compound & space group & theory & bulk modulus B0 [GPa] \\
\hline
Ti6RhSb2 & P-62m & r2SCAN & 133 \\